Ba₂Nb₂O₅N (space group No. 139) was studied in r2SCAN, where its ΔEf equals -2.85 eV per atom.
In experiments on Ni3Ge (Pm-3m), the formation enthalpy is -117 kJ/mol. Within r2SCAN, L12 Ni₃Ge is found to have a ΔEf of -0.24 eV per atom.
K4CuCl5 (space group P2/c) was studied in r2SCAN, where its ΔEf equals -1.89 eV per atom.
Within r2SCAN, Nb3VO10 (space group P-4) is found to have a ΔEf of -2.77 eV per atom.
Mg₂HgS₂Br₂ (space group No. 12) was studied in HSE06, where its ΔEf equals -1.23 eV per atom.
Within PBEsol, SrAgSi (space group No. 187) is found to have a ΔEf of -0.35 eV per atom.
In the lab, CuS (hexagonal, P63/mmc) shows a formation enthalpy of -53 kJ/mol. CuS (space group R-3m) was studied in r2SCAN, where its ΔEf equals -0.25 eV per atom.
Within HSE06, Mg₃WN₄ (space group No. 13) is found to have a ΔEf of -0.82 eV per atom.
BaPtSi (space group No. 198) was studied in r2SCAN, where its ΔEf equals -1.08 eV per atom.
In the lab, GeTe (R3m) shows a formation enthalpy of -7.8 kcal/mol (298 K). Within vdW-DF3-opt2, α-germanium telluride is found to have a ΔEf of -0.10 eV per atom.
Within r2SCAN, TiMo2Au (space group P4/nmm) is found to have a ΔEf of -0.27 eV per atom.
CrTa₁₆Mo₇O₄₈ (space group No. 8) was studied in r2SCAN+U, where its ΔEf equals -2.75 eV per atom.
InNb₅Te₃ (space group No. 8) was studied in r2SCAN+rVV10, where its ΔEf equals -0.32 eV per atom.
LiMgAl₄V₆O₁₆ (space group No. 160) was studied in r2SCAN, where its ΔEf equals -2.87 eV per atom.
Within r2SCAN+rVV10, PdTe3 (space group P63mc) is found to have a ΔEf of -0.19 eV per atom.
BaPtZn (space group P213) was studied in r2SCAN, where its ΔEf equals -0.72 eV per atom.
Within r2SCAN, Lu₂Tc₃Ge (space group No. 194) is found to have a ΔEf of -0.43 eV per atom.
Ba₂PtAu₂ (space group No. 64) was studied in r2SCAN, where its ΔEf equals -0.72 eV per atom.
Within r2SCAN, Re2GaAl (space group P4mm) is found to have a ΔEf of -0.22 eV per atom.
Heusler alloy Ru₂TiGe was studied in HSE06, where its ΔEf equals -0.98 eV per atom.
Sc7O3N4 (space group R-3m) was studied in r2SCAN, where its ΔEf equals -2.70 eV per atom.
Within r2SCAN+rVV10, Bi12BO20 (space group I23) is found to have a ΔEf of -1.40 eV per atom.
MnAg₃In₂ (space group No. 164) was studied in r2SCAN, where its ΔEf equals 0.01 eV per atom.
Within r2SCAN, Er₂TiTa₂Si₄ (space group No. 62) is found to have a ΔEf of -0.82 eV per atom.